First-principles data

formula, space group, case, functional, remark, result
Ge1 Ni1, -, "(001) film, thickness ≈ 9 Å, Al substituted for the outermost Ge", DFT-PBEsol, doubtful, density of states within about 0.2 eV of the Fermi level 0.411 states/eV per atom
Ag1 Al1 Cu1(100) surface, Imm2, slab thickness = 6.0 Å, DFT (LDA), -, work function 4.20 eV